short-circuited Pt(001)/BaTiO3(001)/Pt(001) capacitor with a tetragonal P4mm film, 17-cation-plane film, BaO-ended, fcc Pt epitaxially strained to the film, abrupt interfaces, one polar domain, outermost cation layer at the top interface 100 % Ca, negative bound charge at the top interface by r2SCAN+rVV10 (remark: the same calculation in HSE06 missed its lab check) => electron barrier height for polarization directed away from the interface 0.91 eV, φBn at the interface where P points from the film into the electrode 1.13 eV, hole barrier height for polarization directed away from the interface 1.32 eV, hole Schottky barrier height with polarization pointing toward the interface 1.10 eV
short-circuited TaC(111)/Ga0.67Sc0.33N(0001)/TaC(111) capacitor with a wurtzite film and Ta-terminated electrodes, monodomain ordered-alloy ferroelectric (zigzag minority-cation chains) 8 cation layers thick, B1 TaC constrained to its in-plane lattice, abrupt interfaces by r2SCAN+rVV10 (remark: the same calculation in HSE06 missed its lab check) => electron barrier height for polarization directed away from the interface 1.18 eV, φBn at the interface where P points from the film into the electrode 0.37 eV, hole barrier height for polarization directed away from the interface 2.28 eV, hole Schottky barrier height with polarization pointing toward the interface 3.08 eV
short-circuited WN(0001)/Zn0.67Mg0.33O(0001)/WN(0001) capacitor with a wurtzite film and N-terminated electrodes, 8 cation layers thick, ordered alloy with zigzag minority-cation chains, NiAs-type WN strained to match the film, abrupt interfaces, single domain by LDA on r2SCAN+rVV10 geometries (remark: the same calculation in HSE06 missed its lab check; an electrode reconstructed; carriers spilled into the film in r2SCAN+rVV10, so barriers and fields reflect a pinned band edge, not the interface) => electron barrier height for polarization directed away from the interface 1.78 eV, φBn at the interface where P points from the film into the electrode 1.23 eV, hole barrier height for polarization directed away from the interface -0.10 eV, hole Schottky barrier height with polarization pointing toward the interface 0.46 eV
a shorted capacitor of polar (Pca21) Hf0.5Zr0.5O2 (111) between Ru(0001) electrodes, 6 cation planes thick, ordered alloy, hcp Ru strained to fit the film, abrupt single-domain model, polarization counted from cubic fluorite, with Zr in place of all the outermost cations at its top interface, polarized away from the top interface by r2SCAN+rVV10 (remark: the same calculation in HSE06 missed its lab check) => electron barrier height for polarization directed away from the interface 1.82 eV, φBn at the interface where P points from the film into the electrode 2.02 eV, hole barrier height for polarization directed away from the interface 2.76 eV, hole Schottky barrier height with polarization pointing toward the interface 2.56 eV
a shorted capacitor of wurtzite Al0.67Sc0.33N (0001) on Mo(110) and under Ti-ended TiN(111), 8 cation planes thick, ordered alloy with zigzag chains of the rarer cation, bcc Mo and rock-salt TiN strained to fit the film, abrupt single-domain model, polarized away from the top interface by TASK on r2SCAN+rVV10 geometries (remark: the same calculation in HSE06 missed its lab check; the top electrode is strained by up to 5.6%) => electron barrier height for polarization directed away from the interface 0.92 eV, φBn at the interface where P points from the film into the electrode 1.80 eV, hole barrier height for polarization directed away from the interface 3.08 eV, hole Schottky barrier height with polarization pointing toward the interface 2.20 eV
TiN/o-Hf0.5Zr0.5O2/TiN stack in short circuit ((001)-oriented Pca2_1 film, Ti-terminated (111) electrodes), 8 cation planes thick, ordered alloy, rock-salt TiN strained to fit the film, single domain, polarization counted from cubic fluorite, with Ga in place of all the outermost cations and 1/2 O removed for each outermost cation at its top interface, polarized toward the top interface by RPBE on r2SCAN+rVV10 geometries (remark: the same calculation in HSE06 missed its lab check; an interface reacted) => electron barrier height for polarization directed away from the interface 0.88 eV, φBn at the interface where P points from the film into the electrode 1.46 eV, hole barrier height for polarization directed away from the interface 3.28 eV, hole Schottky barrier height with polarization pointing toward the interface 2.70 eV
shorted capacitor of polar (Pca21) Hf0.5Zr0.5O2 (001) on Ti-ended TiN(111) and under W(110), 8 cation planes thick, ordered alloy, rock-salt TiN and bcc W strained to fit the film, abrupt single-domain model, polarization counted from cubic fluorite, polarized away from the top interface by HSE06 band edges on the r2SCAN+rVV10 line-up (remark: this method missed its lab check; the film became distorted at an interface) => φBn at the interface where P points from the film into the electrode 0.82 eV
a shorted capacitor of polar (Pca21) Hf0.5Zr0.5O2 (001) between W(110) electrodes, 8 cation planes thick, ordered alloy, bcc W strained to fit the film, abrupt single-domain model, polarization counted from cubic fluorite, with 1/2 O removed for each outermost cation at its top interface, polarized toward the top interface by PBEsol with a finer k-mesh on r2SCAN+rVV10 geometries (remark: the same calculation in HSE06 missed its lab check) => φBn at the interface where P points from the film into the electrode 0.97 eV
a shorted capacitor of polar (Pca21) ZrO2 (001) between Ti-ended TiN(111) electrodes, 8 cation planes thick, rock-salt TiN strained to fit the film, abrupt single-domain model, polarization counted from cubic fluorite, with 1/2 O added and 1/2 H added for each outermost cation at its top interface, polarized away from the top interface by PBEsol on r2SCAN+rVV10 geometries (remark: the same calculation in HSE06 missed its lab check; a band edge is near the Fermi level in r2SCAN+rVV10, so carriers may spill into the film; electrons in the film probably pin an interface's barrier) => electron barrier height for polarization directed away from the interface 0.70 eV, φBn at the interface where P points from the film into the electrode 0.22 eV, hole barrier height for polarization directed away from the interface 3.16 eV, hole Schottky barrier height with polarization pointing toward the interface 3.64 eV
polar Pca2_1 Hf0.5Zr0.5O2(001) slab between two RuAl(110) electrodes held at the same potential, 8 cation planes thick, ordered alloy, CsCl-type RuAl strained to fit the film, abrupt single-domain model, polarization counted from cubic fluorite, with 1/2 O removed for each outermost cation at its top interface, polarized toward the top interface by HSE06 band edges on the r2SCAN+rVV10 line-up (remark: this method missed its lab check) => electron barrier height for polarization directed away from the interface 2.09 eV, φBn at the interface where P points from the film into the electrode 2.06 eV, hole barrier height for polarization directed away from the interface 3.69 eV, hole Schottky barrier height with polarization pointing toward the interface 3.72 eV
a shorted capacitor of polar (Pca21) ZrO2 (001) between N-ended VN(111) electrodes, 8 cation planes thick, rock-salt VN strained to fit the film, abrupt single-domain model, polarization counted from cubic fluorite by r2SCAN+rVV10 (remark: the same calculation in HSE06 missed its lab check; the electrode is strained by up to 5.0%; an electrode reconstructed) => φBn at the interface where P points from the film into the electrode 2.80 eV, hole Schottky barrier height with polarization pointing toward the interface 1.65 eV
TaN/o-Hf0.5Zr0.5O2/TaN stack in short circuit ((001)-oriented Pca2_1 film, Ta-terminated (111) electrodes), 8 cation planes thick, ordered alloy, rock-salt TaN strained to fit the film, abrupt single-domain model, polarization counted from cubic fluorite, with 1 O added for each outermost cation at its top interface, polarized away from the top interface by TASK on r2SCAN+rVV10 geometries (remark: the same calculation in HSE06 missed its lab check) => electron barrier height for polarization directed away from the interface 1.14 eV, φBn at the interface where P points from the film into the electrode 2.14 eV, hole barrier height for polarization directed away from the interface 4.22 eV, hole Schottky barrier height with polarization pointing toward the interface 3.22 eV
a shorted capacitor of polar (Pca21) Hf0.5Zr0.5O2 (111) between Ir(111) electrodes, 6 cation planes thick, ordered alloy, fcc Ir strained to fit the film, abrupt single-domain model, polarization counted from cubic fluorite, with 1/2 H added for each outermost cation at its top interface, polarized away from the top interface by RPBE on r2SCAN+rVV10 geometries (remark: the same calculation in HSE06 missed its lab check) => electron barrier height for polarization directed away from the interface 1.96 eV, φBn at the interface where P points from the film into the electrode 2.05 eV, hole barrier height for polarization directed away from the interface 2.16 eV, hole Schottky barrier height with polarization pointing toward the interface 2.07 eV
a shorted capacitor of wurtzite Al0.67Sc0.33N (0001) between Pt(111) electrodes, 8 cation planes thick, ordered alloy with zigzag chains of the rarer cation, fcc Pt strained to fit the film, single domain, with 1/3 F added for each outermost cation at its top interface, polarized toward the top interface by LDA on r2SCAN+rVV10 geometries (remark: the same calculation in HSE06 missed its lab check) => electron barrier height for polarization directed away from the interface 1.40 eV, φBn at the interface where P points from the film into the electrode 0.66 eV, hole barrier height for polarization directed away from the interface 1.14 eV, hole Schottky barrier height with polarization pointing toward the interface 1.88 eV
shorted capacitor of polar (Pca21) Hf0.5Zr0.5O2 (001) on Ti-ended TiN(111) and under Mo(110), 8 cation planes thick, ordered alloy, rock-salt TiN and bcc Mo strained to fit the film, abrupt single-domain model, polarization counted from cubic fluorite, polarized away from the top interface by PBEsol with a finer k-mesh on r2SCAN+rVV10 geometries (remark: the same calculation in HSE06 missed its lab check; the film became distorted at an interface) => electron barrier height for polarization directed away from the interface 1.28 eV, φBn at the interface where P points from the film into the electrode 0.29 eV, hole barrier height for polarization directed away from the interface 2.72 eV, hole Schottky barrier height with polarization pointing toward the interface 3.70 eV
shorted capacitor of tetragonal (P4mm) PbTiO3 (001) on SrO-ended SrRuO3(001) and under Ir(001), 17 cation planes terminated by TiO2, cubic perovskite SrRuO3 and fcc Ir electrodes strained to the film, abrupt, single domain, P pointing away from the top electrode by HSE06 band edges on the r2SCAN+rVV10 line-up (remark: this method missed its lab check; carriers spilled into the film in r2SCAN+rVV10, so barriers and fields reflect a pinned band edge, not the interface) => electron barrier height for polarization directed away from the interface 1.03 eV, φBn at the interface where P points from the film into the electrode 0.10 eV, hole barrier height for polarization directed away from the interface 1.88 eV, hole Schottky barrier height with polarization pointing toward the interface 2.80 eV
ferroelectric orthorhombic (Pca2_1) Hf0.5Zr0.5O2(001) sandwiched between short-circuited Si-terminated CoSi2(001) electrodes, 8 cation planes thick, ordered alloy, fluorite-type CoSi2 strained to fit the film, abrupt single-domain model, polarization counted from cubic fluorite, with 1/2 N added for each outermost cation at its top interface, polarized away from the top interface by r2SCAN+rVV10 (remark: the same calculation in HSE06 missed its lab check; the electrode is strained by up to 5.1%) => electron barrier height for polarization directed away from the interface 1.19 eV, φBn at the interface where P points from the film into the electrode 1.53 eV, hole barrier height for polarization directed away from the interface 3.38 eV, hole Schottky barrier height with polarization pointing toward the interface 3.05 eV
a shorted capacitor of wurtzite AlN (0001) between Pt(111) electrodes, 8 cation planes thick, fcc Pt strained to fit the film, abrupt single-domain model, with 1 N added for each outermost cation at its top interface, polarized away from the top interface by LDA on r2SCAN+rVV10 geometries (remark: the same calculation in HSE06 missed its lab check; an electrode reconstructed) => electron barrier height for polarization directed away from the interface 3.58 eV, φBn at the interface where P points from the film into the electrode 3.09 eV, hole barrier height for polarization directed away from the interface 0.73 eV, hole Schottky barrier height with polarization pointing toward the interface 1.22 eV
short-circuited Mo(110)/Hf0.5Zr0.5O2(001)/Mo(110) capacitor with a polar Pca2_1 film, 8 cation planes thick, ordered alloy, bcc Mo strained to fit the film, abrupt single-domain model, polarization relative to cubic fluorite, Al replacing the metal in the top electrode's first plane, P pointing away from the top interface by LDA on r2SCAN+rVV10 geometries (remark: the same calculation in HSE06 missed its lab check; an electrode reconstructed) => electron barrier height for polarization directed away from the interface 0.96 eV, φBn at the interface where P points from the film into the electrode 1.18 eV, hole barrier height for polarization directed away from the interface 3.02 eV, hole Schottky barrier height with polarization pointing toward the interface 2.81 eV
a shorted capacitor of tetragonal (P4mm) PbTiO3 (001) between Ir(001) electrodes, 16 cation planes thick, ending in TiO2 below and PbO above, fcc Ir strained to fit the film, abrupt single-domain model, polarized away from the top interface by LDA on r2SCAN+rVV10 geometries (remark: the same calculation in HSE06 missed its lab check; carriers spilled into the film in r2SCAN+rVV10, so barriers and fields reflect a pinned band edge, not the interface) => electron barrier height for polarization directed away from the interface 0.54 eV, φBn at the interface where P points from the film into the electrode -0.47 eV, hole barrier height for polarization directed away from the interface 1.03 eV, hole Schottky barrier height with polarization pointing toward the interface 2.04 eV
a shorted capacitor of polar (Pca21) ZrO2 (001) between Mo(110) electrodes, 8 cation planes thick, bcc Mo strained to fit the film, abrupt single-domain model, polarization counted from cubic fluorite, with 1/2 N added for each outermost cation at its top interface, polarized away from the top interface by TASK on r2SCAN+rVV10 geometries (remark: the same calculation in HSE06 missed its lab check) => electron barrier height for polarization directed away from the interface 1.82 eV, φBn at the interface where P points from the film into the electrode 1.73 eV, hole barrier height for polarization directed away from the interface 3.30 eV, hole Schottky barrier height with polarization pointing toward the interface 3.40 eV
short-circuited Ni(001)/PbZr0.5Ti0.5O3(001)/Ni(001) capacitor with a tetragonal P4mm film, 16 cation planes thick, ending in (Zr,Ti)O2 below and PbO above, ordered alloy, fcc Ni strained to fit the film, single domain, polarized toward the top interface by LDA on r2SCAN+rVV10 geometries (remark: the same calculation in HSE06 missed its lab check) => electron barrier height for polarization directed away from the interface 1.25 eV, φBn at the interface where P points from the film into the electrode 0.82 eV, hole barrier height for polarization directed away from the interface 1.09 eV, hole Schottky barrier height with polarization pointing toward the interface 1.52 eV
wurtzite ZnO(0001) sandwiched between short-circuited Re(0001) electrodes, 8 cation layers, hcp Re electrodes strained to the film's in-plane lattice, single domain by LDA on r2SCAN+rVV10 geometries (remark: the same calculation in HSE06 missed its lab check; an interface reacted; a band edge is near the Fermi level in r2SCAN+rVV10, so carriers may spill into the film) => electron barrier height for polarization directed away from the interface -0.94 eV, φBn at the interface where P points from the film into the electrode -0.24 eV, hole barrier height for polarization directed away from the interface 1.69 eV, hole Schottky barrier height with polarization pointing toward the interface 0.99 eV
RuO2/o-Hf0.5Zr0.5O2/RuO2 stack in short circuit ((001)-oriented Pca2_1 film, O-terminated (100) electrodes), 8 cation planes thick, ordered alloy, rutile RuO2 strained to fit the film, abrupt single-domain model, polarization counted from cubic fluorite, with 1/2 H added for each outermost cation at its top interface, polarized away from the top interface by TASK on r2SCAN+rVV10 geometries (remark: the same calculation in HSE06 missed its lab check; sensitive to spin) => electron barrier height for polarization directed away from the interface 3.64 eV, φBn at the interface where P points from the film into the electrode 2.42 eV, hole barrier height for polarization directed away from the interface 1.68 eV, hole Schottky barrier height with polarization pointing toward the interface 2.90 eV